Calculated properties

In2GaN3 (Cmc2_1, no. 36), carriers: electrons by PBEsol, with HSE06's band energies => electron mobility along the highest-mobility axis (full matrix elements) 3900 cm²/(V s), weighted electron mobility μ(m*_DOS/me)^(3/2) 140 cm²/(V s), electron transport relaxation time τe 250 fs, thermopower magnitude at an electron density of 10¹⁸ cm⁻³ from the same model 190 μV/K, percentage of n-type resistivity due to acoustic-phonon scattering, rounded to the nearest 5% 20 %, m*_DOS (electrons, HSE06 bands) 0.12 m_0